Simulation summary

PBEsol on HSE06 geometries predicts that the Al–Ti complex (Al<sub>Si</sub>–Ti<sub>Hf</sub>) in HfO<sub>4</sub>Si in #141 (charge +1, spin 1, about C1 symmetry, nucleus: Ti with 8 O at 1.94 to 2.35 Å, part of the defect, 4.49 Å from the atom with the most spin) (remark: not checked against measurements; the sign means little, as η is near 1) has a nuclear quadrupole coupling constant C<sub>Q</sub> of ⁴⁷Ti of -39.6 MHz.
PBEsol on HSE06 geometries predicts that Ni on Ti's site in tetragonal SrTiO3 in I4/mcm (charge -2, spin 1, about C4h symmetry, nucleus: Ti with 6 O at 1.82 to 2.05 Å, 3.85 Å from the atom with the most spin, mean of 6 alike) (remark: not checked against measurements; some of the distortion may be the host's own) has a nuclear quadrupole coupling constant C<sub>Q</sub> of ⁴⁷Ti of -14.2 MHz.
PBEsol on HSE06 geometries gives an Os-for-Ti substitution (Os<sub>Ti</sub>) in rutile (O<sub>2</sub>Ti) (charge +1, spin 3/2, about D2h symmetry, nucleus: Ti with 6 O at 1.89 to 2.01 Å, 3.02 Å from the atom with the most spin, mean of 2 alike) (remark: not checked against measurements) a nuclear quadrupole coupling constant C<sub>Q</sub> of ⁴⁷Ti of -12.8 MHz.
r²SCAN on HSE06 geometries predicts that the Ti–vacancy complex (Ti<sub>Mg</sub>–V<sub>O</sub>) in MgO (charge 0, spin 1, about C4v symmetry, nucleus: Ti with 5 O at 2.14 to 2.27 Å, part of the defect and with the most spin) (remark: not checked against measurements) has a nuclear quadrupole coupling constant C<sub>Q</sub> of ⁴⁷Ti of -27.9 MHz.